Computed values

[DFT (r2SCAN)] trigonal Mg₁₀In₆Ga (space group P3̄1m, no. 162): colour CIELAB (L*) = 92, colour CIELAB (a*) = 1, colour CIELAB (b*) = 1, colour CIELAB (C*) = 1